compound; space group; functional; formation enthalpy [eV per atom]
Ca2Ag3AuGa4; P-4m2, No. 115; r2SCAN meta-GGA; -0.4
Na4CeSc3Se8; R-3m, No. 166; r2SCAN meta-GGA; -1.9
barium yttrium tantalate; I4/m, No. 87; r2SCAN meta-GGA; -3.5
NaCdAlCl6; P312; r2SCAN+rVV10; -1.8
CuInZrSeS2; Cmcm, No. 63; r2SCAN meta-GGA; -1.0
WPt2Cu; P4/mmm, No. 123; r2SCAN meta-GGA; -0.3
C6H5O3N; P2_1, No. 4; r2SCAN+rVV10; -0.4
V6O5F19; P1; r2SCAN+U+rVV10; -2.7
Li3BiMnO6; C2, No. 5; r2SCAN+U; -1.8
HfZn3; Pm-3m, No. 221; r2SCAN meta-GGA; -0.2
C6H8N2OS; P2_1/c, No. 14; r2SCAN+rVV10; -0.2
C2H5CdN3O5S; P-1, No. 2; r2SCAN+rVV10; -0.8